DFT results

With r2SCAN+rVV10, we obtain for a Cl atom (in ClMoO2; bonded to Mo) of the adsorbed product of the step MoO2Cl2 → MoO2Cl* + Cl* on bare Ni(111) (coverage 1.20 per nm²) (remark: the product may have lower forms) a bond distance R(Cl–Mo) of 2.27 angstrom and a height h above the top non-H atom of the adsorbate-free slab of 3.6 angstrom.